First-principles data

When a B substitutional on Ga paired with a Mn substitutional on Ga in wurtzite GaN (charge -1, spin 5/2, about C1 symmetry, nucleus: N with 3 Ga at 1.91 Å and 1 Mn at 2.08 Å, 2.08 Å from the atom with the most spin) is calculated with DD-PBE0 on HSE06 geometries, the ¹⁴N Fermi contact hyperfine constant is 1.62 MHz, the ¹⁴N dipolar HFCC A_dip (A∥ = A_iso + 2A_dip) is 0.36 MHz, the quadrupolar coupling constant C_Q for nitrogen-14 is -1.54 MHz and the Voronoi spin population of the atom is 0.071 electrons.
We ran PBEsol on HSE06 geometries on B on Al's site next to Li on Al's site in wurtzite AlN (space group P63mc) (charge 0, spin 1, about C1 symmetry, nucleus: N with 1 B at 1.61 Å, 2 Al at 1.96 to 1.98 Å and 1 Li at 2.33 Å, with the most spin) and found that its ¹⁴N Fermi contact hyperfine constant is 8.93 MHz, its ¹⁴N dipolar HFCC A_dip (A∥ = A_iso + 2A_dip) is 14.7 MHz, its quadrupolar coupling constant C_Q for nitrogen-14 is 3.75 MHz and its Voronoi spin population of the atom is 0.633 electrons.